Simulation summary

HSE06 + spin-orbit coupling gives electrons in lanthanum copper tungsten oxide (LaCuW<sub>2</sub>O<sub>8</sub>) (No. 2) a Seebeck coefficient S at T = 300 K and doping concentration 1e+18 cm⁻³ of -701 μV K⁻¹, a Seebeck coefficient S at T = 300 K and doping concentration 1e+19 cm⁻³ of -503 μV K⁻¹, a Seebeck coefficient S at T = 300 K and doping concentration 1e+20 cm⁻³ of -305 μV K⁻¹ and a Seebeck coefficient S at T = 300 K and doping concentration 1e+21 cm⁻³ of -110 μV K⁻¹.

r2SCAN + spin-orbit coupling gives electrons in Sb<sub>2</sub>Se<sub>3</sub> (No. 167) (remark: The undoped crystal's own electrons and holes change the coefficient by 10 μV/K or more up to 10¹⁹ per cm³ at 300 K, up to 10²⁰ at 600 K and up to 10²⁰ at 900 K, and the second set's often at heavier doping and lower temperature too. Those values hang on the gap, and on giving electrons and holes the same relaxation time. r2SCAN usually makes a gap too narrow. HSE06 gives these bands a gap of 0.30 eV) a Seebeck coefficient S at T = 300 K and doping concentration 1e+18 cm⁻³ of -135 μV K⁻¹, a Seebeck coefficient S at T = 300 K and doping concentration 1e+19 cm⁻³ of -279 μV K⁻¹, a Seebeck coefficient S at T = 300 K and doping concentration 1e+20 cm⁻³ of -140 μV K⁻¹ and a Seebeck coefficient S at T = 300 K and doping concentration 1e+21 cm⁻³ of -44 μV K⁻¹.

HSE06 + spin-orbit coupling gives holes in thallium vanadium oxide (Tl<sub>3</sub>V<sub>5</sub>O<sub>14</sub>) (No. 157) a Seebeck coefficient S at T = 300 K and doping concentration 1e+18 cm⁻³ of 689 μV K⁻¹, a Seebeck coefficient S at T = 300 K and doping concentration 1e+19 cm⁻³ of 491 μV K⁻¹, a Seebeck coefficient S at T = 300 K and doping concentration 1e+20 cm⁻³ of 294 μV K⁻¹ and a Seebeck coefficient S at T = 300 K and doping concentration 1e+21 cm⁻³ of 104 μV K⁻¹.

r2SCAN + spin-orbit coupling predicts that electrons in In<sub>4</sub>HgP<sub>4</sub>S (No. 160) has a Seebeck coefficient S at T = 300 K and doping concentration 1e+18 cm⁻³ of -181 μV K⁻¹ and a Seebeck coefficient S at T = 300 K and doping concentration 1e+19 cm⁻³ of -59 μV K⁻¹.

HSE06 + spin-orbit coupling gives holes in Sr<sub>7</sub>SnB<sub>6</sub>O<sub>18</sub> (No. 148) (remark: The holes are so heavy that they may hop rather than move in bands, which the calculation assumes) a Seebeck coefficient S at T = 300 K and doping concentration 1e+18 cm⁻³ of 775 μV K⁻¹, a Seebeck coefficient S at T = 300 K and doping concentration 1e+19 cm⁻³ of 576 μV K⁻¹, a Seebeck coefficient S at T = 300 K and doping concentration 1e+20 cm⁻³ of 378 μV K⁻¹ and a Seebeck coefficient S at T = 300 K and doping concentration 1e+21 cm⁻³ of 182 μV K⁻¹.

r2SCAN + spin-orbit coupling predicts that holes in zinc tungsten oxide (ZnWO<sub>4</sub>) (No. 15) has a Seebeck coefficient S at T = 300 K and doping concentration 1e+18 cm⁻³ of 620 μV K⁻¹, a Seebeck coefficient S at T = 300 K and doping concentration 1e+19 cm⁻³ of 422 μV K⁻¹, a Seebeck coefficient S at T = 300 K and doping concentration 1e+20 cm⁻³ of 231 μV K⁻¹ and a Seebeck coefficient S at T = 300 K and doping concentration 1e+21 cm⁻³ of 81 μV K⁻¹.

r2SCAN + spin-orbit coupling predicts that holes in alpha-Sn (Fd-3m) (remark: The undoped crystal's own electrons and holes change the coefficient by 10 μV/K or more up to 10¹⁹ per cm³ at 300 K, up to 10²⁰ at 600 K and up to 10²⁰ at 900 K, and the second set's often at heavier doping and lower temperature too. Those values, of which some even have their sign reversed, hang on the overlap, and on giving electrons and holes the same relaxation time. r2SCAN can close a real gap. HSE06 gives these bands no gap) has a Seebeck coefficient S at T = 300 K and doping concentration 1e+18 cm⁻³ of -67 μV K⁻¹, a Seebeck coefficient S at T = 300 K and doping concentration 1e+19 cm⁻³ of -60 μV K⁻¹ and a Seebeck coefficient S at T = 300 K and doping concentration 1e+20 cm⁻³ of 45 μV K⁻¹.

r2SCAN + spin-orbit coupling gives electrons in K2SnCl6 (P21/c) a Seebeck coefficient S at T = 300 K and doping concentration 1e+18 cm⁻³ of -446 μV K⁻¹, a Seebeck coefficient S at T = 300 K and doping concentration 1e+19 cm⁻³ of -252 μV K⁻¹, a Seebeck coefficient S at T = 300 K and doping concentration 1e+20 cm⁻³ of -92 μV K⁻¹ and a Seebeck coefficient S at T = 300 K and doping concentration 1e+21 cm⁻³ of -17 μV K⁻¹.

HSE06 hybrid DFT gives holes in rocksalt BiSm a Seebeck coefficient S at T = 300 K and doping concentration 1e+18 cm⁻³ of -4 μV K⁻¹, a Seebeck coefficient S at T = 300 K and doping concentration 1e+19 cm⁻³ of -4 μV K⁻¹, a Seebeck coefficient S at T = 300 K and doping concentration 1e+20 cm⁻³ of -4 μV K⁻¹ and a Seebeck coefficient S at T = 300 K and doping concentration 1e+21 cm⁻³ of 5 μV K⁻¹.

r2SCAN + spin-orbit coupling gives electrons in calcium indium arsenide (Ca<sub>3</sub>In<sub>2</sub>As<sub>4</sub>) (No. 58) (remark: The undoped crystal's own electrons and holes change the coefficient by 10 μV/K or more up to 10¹⁸ per cm³ at 900 K, and the second set's often at heavier doping and lower temperature too. Those values hang on the gap, and on giving electrons and holes the same relaxation time. r2SCAN usually makes a gap too narrow. HSE06 gives these bands a gap of 0.82 eV) a Seebeck coefficient S at T = 300 K and doping concentration 1e+18 cm⁻³ of -220 μV K⁻¹, a Seebeck coefficient S at T = 300 K and doping concentration 1e+19 cm⁻³ of -86 μV K⁻¹ and a Seebeck coefficient S at T = 300 K and doping concentration 1e+20 cm⁻³ of -99 μV K⁻¹.

HSE06 + spin-orbit coupling predicts that electrons in barium lutetium bismuth oxide (Ba<sub>2</sub>LuBiO<sub>6</sub>) (No. 148) has a Seebeck coefficient S at T = 300 K and doping concentration 1e+18 cm⁻³ of -366 μV K⁻¹, a Seebeck coefficient S at T = 300 K and doping concentration 1e+19 cm⁻³ of -179 μV K⁻¹ and a Seebeck coefficient S at T = 300 K and doping concentration 1e+20 cm⁻³ of -53 μV K⁻¹.

r2SCAN + spin-orbit coupling predicts that electrons in ZnC2S2O6F6 (R-3) has a Seebeck coefficient S at T = 300 K and doping concentration 1e+18 cm⁻³ of -571 μV K⁻¹, a Seebeck coefficient S at T = 300 K and doping concentration 1e+19 cm⁻³ of -373 μV K⁻¹, a Seebeck coefficient S at T = 300 K and doping concentration 1e+20 cm⁻³ of -176 μV K⁻¹ and a Seebeck coefficient S at T = 300 K and doping concentration 1e+21 cm⁻³ of -40 μV K⁻¹.

r2SCAN + spin-orbit coupling predicts that electrons in Hf3GeO8 (I-42m) has a Seebeck coefficient S at T = 300 K and doping concentration 1e+18 cm⁻³ of -668 μV K⁻¹, a Seebeck coefficient S at T = 300 K and doping concentration 1e+19 cm⁻³ of -471 μV K⁻¹, a Seebeck coefficient S at T = 300 K and doping concentration 1e+20 cm⁻³ of -280 μV K⁻¹ and a Seebeck coefficient S at T = 300 K and doping concentration 1e+21 cm⁻³ of -124 μV K⁻¹.

HSE06 + spin-orbit coupling predicts that holes in Na2BeF4 (P21/c) (remark: The holes are so heavy that they may hop rather than move in bands, which the calculation assumes) has a Seebeck coefficient S at T = 300 K and doping concentration 1e+18 cm⁻³ of 855 μV K⁻¹, a Seebeck coefficient S at T = 300 K and doping concentration 1e+19 cm⁻³ of 657 μV K⁻¹, a Seebeck coefficient S at T = 300 K and doping concentration 1e+20 cm⁻³ of 459 μV K⁻¹ and a Seebeck coefficient S at T = 300 K and doping concentration 1e+21 cm⁻³ of 262 μV K⁻¹.

HSE06 + spin-orbit coupling predicts that holes in In<sub>2</sub>C<sub>3</sub>N<sub>6</sub> (No. 167) has a Seebeck coefficient S at T = 300 K and doping concentration 1e+18 cm⁻³ of 715 μV K⁻¹, a Seebeck coefficient S at T = 300 K and doping concentration 1e+19 cm⁻³ of 517 μV K⁻¹, a Seebeck coefficient S at T = 300 K and doping concentration 1e+20 cm⁻³ of 319 μV K⁻¹ and a Seebeck coefficient S at T = 300 K and doping concentration 1e+21 cm⁻³ of 130 μV K⁻¹.

r2SCAN + spin-orbit coupling gives holes in zinc beryllium oxide (Zn<sub>3</sub>BeO<sub>4</sub>) (No. 31) a Seebeck coefficient S at T = 300 K and doping concentration 1e+18 cm⁻³ of 586 μV K⁻¹, a Seebeck coefficient S at T = 300 K and doping concentration 1e+19 cm⁻³ of 390 μV K⁻¹, a Seebeck coefficient S at T = 300 K and doping concentration 1e+20 cm⁻³ of 213 μV K⁻¹ and a Seebeck coefficient S at T = 300 K and doping concentration 1e+21 cm⁻³ of 101 μV K⁻¹.

r2SCAN + spin-orbit coupling predicts that holes in SrOHCl (No. 186) (remark: The holes are so heavy that they may hop rather than move in bands, which the calculation assumes) has a Seebeck coefficient S at T = 300 K and doping concentration 1e+18 cm⁻³ of 880 μV K⁻¹, a Seebeck coefficient S at T = 300 K and doping concentration 1e+19 cm⁻³ of 681 μV K⁻¹, a Seebeck coefficient S at T = 300 K and doping concentration 1e+20 cm⁻³ of 483 μV K⁻¹ and a Seebeck coefficient S at T = 300 K and doping concentration 1e+21 cm⁻³ of 286 μV K⁻¹.

HSE06 + spin-orbit coupling gives electrons in c-Zr3N4 (I-43d) a Seebeck coefficient S at T = 300 K and doping concentration 1e+18 cm⁻³ of -434 μV K⁻¹, a Seebeck coefficient S at T = 300 K and doping concentration 1e+19 cm⁻³ of -241 μV K⁻¹, a Seebeck coefficient S at T = 300 K and doping concentration 1e+20 cm⁻³ of -85 μV K⁻¹ and a Seebeck coefficient S at T = 300 K and doping concentration 1e+21 cm⁻³ of -22 μV K⁻¹.

r2SCAN + spin-orbit coupling gives holes in holmium selenide (HoSe<sub>2</sub>) (No. 129) (remark: The undoped crystal's own electrons and holes change the coefficient by 10 μV/K or more up to 10²⁰ per cm³ at 300 K, up to 10²¹ at 600 K and up to 10²¹ at 900 K, and the second set's often at heavier doping and lower temperature too. Those values hang on the overlap, and on giving electrons and holes the same relaxation time. r2SCAN can close a real gap) a Seebeck coefficient S at T = 300 K and doping concentration 1e+18 cm⁻³ of 0 μV K⁻¹, a Seebeck coefficient S at T = 300 K and doping concentration 1e+19 cm⁻³ of 0 μV K⁻¹, a Seebeck coefficient S at T = 300 K and doping concentration 1e+20 cm⁻³ of 1 μV K⁻¹ and a Seebeck coefficient S at T = 300 K and doping concentration 1e+21 cm⁻³ of -1 μV K⁻¹.

r2SCAN + spin-orbit coupling predicts that holes in NH<sub>4</sub>LiBeF<sub>4</sub> (No. 33) (remark: The holes are so heavy that they may hop rather than move in bands, which the calculation assumes) has a Seebeck coefficient S at T = 300 K and doping concentration 1e+18 cm⁻³ of 796 μV K⁻¹, a Seebeck coefficient S at T = 300 K and doping concentration 1e+19 cm⁻³ of 598 μV K⁻¹, a Seebeck coefficient S at T = 300 K and doping concentration 1e+20 cm⁻³ of 400 μV K⁻¹ and a Seebeck coefficient S at T = 300 K and doping concentration 1e+21 cm⁻³ of 203 μV K⁻¹.

r2SCAN + spin-orbit coupling gives electrons in bismuth magnesium oxide (Bi<sub>2</sub>MgO<sub>6</sub>) (No. 136) (remark: The undoped crystal's own electrons and holes change the coefficient by 10 μV/K or more up to 10¹⁸ per cm³ at 300 K, up to 10¹⁹ at 600 K and up to 10¹⁹ at 900 K, and the second set's often at heavier doping and lower temperature too. Those values hang on the gap, and on giving electrons and holes the same relaxation time. r2SCAN usually makes a gap too narrow. HSE06 gives these bands a gap of 1.09 eV) a Seebeck coefficient S at T = 300 K and doping concentration 1e+18 cm⁻³ of -235 μV K⁻¹, a Seebeck coefficient S at T = 300 K and doping concentration 1e+19 cm⁻³ of -111 μV K⁻¹ and a Seebeck coefficient S at T = 300 K and doping concentration 1e+20 cm⁻³ of -31 μV K⁻¹.

r2SCAN + spin-orbit coupling gives electrons in LiAgV2O4F4 (P2/c) (remark: The electrons are so heavy that they may hop rather than move in bands, which the calculation assumes) a Seebeck coefficient S at T = 300 K and doping concentration 1e+18 cm⁻³ of -840 μV K⁻¹, a Seebeck coefficient S at T = 300 K and doping concentration 1e+19 cm⁻³ of -642 μV K⁻¹, a Seebeck coefficient S at T = 300 K and doping concentration 1e+20 cm⁻³ of -443 μV K⁻¹ and a Seebeck coefficient S at T = 300 K and doping concentration 1e+21 cm⁻³ of -242 μV K⁻¹.

HSE06 + spin-orbit coupling gives holes in CdZnTeSe (I212121) a Seebeck coefficient S at T = 300 K and doping concentration 1e+18 cm⁻³ of 416 μV K⁻¹, a Seebeck coefficient S at T = 300 K and doping concentration 1e+19 cm⁻³ of 238 μV K⁻¹, a Seebeck coefficient S at T = 300 K and doping concentration 1e+20 cm⁻³ of 112 μV K⁻¹ and a Seebeck coefficient S at T = 300 K and doping concentration 1e+21 cm⁻³ of 35 μV K⁻¹.

HSE06 + spin-orbit coupling gives holes in ZrOF<sub>2</sub> (No. 29) a Seebeck coefficient S at T = 300 K and doping concentration 1e+18 cm⁻³ of 654 μV K⁻¹, a Seebeck coefficient S at T = 300 K and doping concentration 1e+19 cm⁻³ of 455 μV K⁻¹, a Seebeck coefficient S at T = 300 K and doping concentration 1e+20 cm⁻³ of 258 μV K⁻¹ and a Seebeck coefficient S at T = 300 K and doping concentration 1e+21 cm⁻³ of 94 μV K⁻¹.

HSE06 + spin-orbit coupling gives electrons in Bi3NbO7 (P-1) a Seebeck coefficient S at T = 300 K and doping concentration 1e+18 cm⁻³ of -664 μV K⁻¹, a Seebeck coefficient S at T = 300 K and doping concentration 1e+19 cm⁻³ of -466 μV K⁻¹, a Seebeck coefficient S at T = 300 K and doping concentration 1e+20 cm⁻³ of -271 μV K⁻¹ and a Seebeck coefficient S at T = 300 K and doping concentration 1e+21 cm⁻³ of -94 μV K⁻¹.

r2SCAN + spin-orbit coupling predicts that electrons in barium platinum oxide (Ba<sub>2</sub>PtO<sub>3</sub>) (No. 71) (remark: The undoped crystal's own electrons and holes change the coefficient by 10 μV/K or more up to 10¹⁹ per cm³ at 600 K and up to 10²⁰ at 900 K, and the second set's often at heavier doping and lower temperature too. Those values hang on the gap, and on giving electrons and holes the same relaxation time. r2SCAN usually makes a gap too narrow. HSE06 gives these bands a gap of 1.71 eV) has a Seebeck coefficient S at T = 300 K and doping concentration 1e+18 cm⁻³ of -582 μV K⁻¹, a Seebeck coefficient S at T = 300 K and doping concentration 1e+19 cm⁻³ of -386 μV K⁻¹, a Seebeck coefficient S at T = 300 K and doping concentration 1e+20 cm⁻³ of -198 μV K⁻¹ and a Seebeck coefficient S at T = 300 K and doping concentration 1e+21 cm⁻³ of -50 μV K⁻¹.

r2SCAN + spin-orbit coupling gives holes in Sr3GaN3 (P63/m) (remark: The undoped crystal's own electrons and holes change the coefficient by 10 μV/K or more up to 10¹⁹ per cm³ at 900 K, and the second set's often at heavier doping and lower temperature too. Those values, of which some even have their sign reversed, hang on the gap, and on giving electrons and holes the same relaxation time. r2SCAN usually makes a gap too narrow. HSE06 gives these bands a gap of 1.43 eV) a Seebeck coefficient S at T = 300 K and doping concentration 1e+18 cm⁻³ of 702 μV K⁻¹, a Seebeck coefficient S at T = 300 K and doping concentration 1e+19 cm⁻³ of 504 μV K⁻¹, a Seebeck coefficient S at T = 300 K and doping concentration 1e+20 cm⁻³ of 308 μV K⁻¹ and a Seebeck coefficient S at T = 300 K and doping concentration 1e+21 cm⁻³ of 128 μV K⁻¹.

r2SCAN + spin-orbit coupling gives electrons in bismuth rhodium sulfide (BiRhS) (No. 198) (remark: The undoped crystal's own electrons and holes change the coefficient by 10 μV/K or more up to 10¹⁹ per cm³ at 600 K and up to 10²⁰ at 900 K, and the second set's often at heavier doping and lower temperature too. Those values, of which some even have their sign reversed, hang on the gap, and on giving electrons and holes the same relaxation time. r2SCAN usually makes a gap too narrow. HSE06 gives these bands a gap of 0.74 eV) a Seebeck coefficient S at T = 300 K and doping concentration 1e+18 cm⁻³ of -658 μV K⁻¹, a Seebeck coefficient S at T = 300 K and doping concentration 1e+19 cm⁻³ of -461 μV K⁻¹, a Seebeck coefficient S at T = 300 K and doping concentration 1e+20 cm⁻³ of -270 μV K⁻¹ and a Seebeck coefficient S at T = 300 K and doping concentration 1e+21 cm⁻³ of -104 μV K⁻¹.

r2SCAN + spin-orbit coupling gives holes in HgGeS (No. 59) (remark: The undoped crystal's own electrons and holes change the coefficient by 10 μV/K or more up to 10²⁰ per cm³ at 300 K, up to 10²⁰ at 600 K and up to 10²⁰ at 900 K, and the second set's often at heavier doping and lower temperature too. Those values, of which some even have their sign reversed, hang on the overlap, and on giving electrons and holes the same relaxation time. r2SCAN can close a real gap. HSE06 gives these bands no gap) a Seebeck coefficient S at T = 300 K and doping concentration 1e+18 cm⁻³ of -7 μV K⁻¹, a Seebeck coefficient S at T = 300 K and doping concentration 1e+19 cm⁻³ of -7 μV K⁻¹, a Seebeck coefficient S at T = 300 K and doping concentration 1e+20 cm⁻³ of 1 μV K⁻¹ and a Seebeck coefficient S at T = 300 K and doping concentration 1e+21 cm⁻³ of 20 μV K⁻¹.

r2SCAN + spin-orbit coupling predicts that holes in cubic CdO2 (Pa-3) has a Seebeck coefficient S at T = 300 K and doping concentration 1e+18 cm⁻³ of 618 μV K⁻¹, a Seebeck coefficient S at T = 300 K and doping concentration 1e+19 cm⁻³ of 421 μV K⁻¹, a Seebeck coefficient S at T = 300 K and doping concentration 1e+20 cm⁻³ of 232 μV K⁻¹ and a Seebeck coefficient S at T = 300 K and doping concentration 1e+21 cm⁻³ of 91 μV K⁻¹.

r2SCAN + spin-orbit coupling predicts that holes in barium hafnium titanium oxide (Ba<sub>4</sub>HfTi<sub>3</sub>O<sub>12</sub>) (No. 107) has a Seebeck coefficient S at T = 300 K and doping concentration 1e+18 cm⁻³ of 643 μV K⁻¹, a Seebeck coefficient S at T = 300 K and doping concentration 1e+19 cm⁻³ of 445 μV K⁻¹, a Seebeck coefficient S at T = 300 K and doping concentration 1e+20 cm⁻³ of 252 μV K⁻¹ and a Seebeck coefficient S at T = 300 K and doping concentration 1e+21 cm⁻³ of 86 μV K⁻¹.

r2SCAN + spin-orbit coupling gives holes in TeSe<sub>3</sub>O (No. 1) (remark: The undoped crystal's own electrons and holes change the coefficient by 10 μV/K or more up to 10¹⁸ per cm³ at 900 K, and the second set's often at heavier doping and lower temperature too. Those values hang on the gap, and on giving electrons and holes the same relaxation time. r2SCAN usually makes a gap too narrow. HSE06 gives these bands a gap of 1.97 eV) a Seebeck coefficient S at T = 300 K and doping concentration 1e+18 cm⁻³ of 613 μV K⁻¹, a Seebeck coefficient S at T = 300 K and doping concentration 1e+19 cm⁻³ of 417 μV K⁻¹, a Seebeck coefficient S at T = 300 K and doping concentration 1e+20 cm⁻³ of 231 μV K⁻¹ and a Seebeck coefficient S at T = 300 K and doping concentration 1e+21 cm⁻³ of 82 μV K⁻¹.